According to DFT (PBE), tetragonal Zn4HfSiO8 in I-4 (remark: doubtful) has an orientationally averaged effective hole mass (harmonic average) of 3.579 m_0. According to DFT (r2SCAN), monoclinic Ca2HfSnO6 (calcium hafnium tin oxide) in C2/m has a volumetric mass density of 6.192 g/cm^3, an average nearest-neighbor distance ⟨dNN⟩ of 2.110 angstrom, an a-axis lattice constant of 9.714 angstrom, a b of 5.683 angstrom, a c of 5.624 angstrom and a lattice angle β of the conventional cell of 125.1 °. According to WC, monoclinic CdAuP3 (cadmium gold phosphide) in C2/m has a cell volume per atom of 20 A^3/atom. At the DFT (LDA) level, hexagonal TiGeC2 in P63mc ((0001) in-plane biaxial strain of +1.6%, no out-of-plane cell relaxation) (remark: without LO-TO splitting) shows a top zone-centre optical mode of 748 1/cm.